When neutral antisite Cd on the Ga sublattice in CuCd₂GaS₄ (No. 8) (cell size N_atoms = 32) is calculated with HSE06 (remark: doubtful), the net spin magnetisation per cell is 1 μB.